Compound & System & Functional & ΔE_sub [eV] \\
\hline
wurtz-stannite Ag₂CdGeS₄ & bromine at the sulfur position (site 2 of 3), 1/16 substitution & PBEsol & 0.7 \\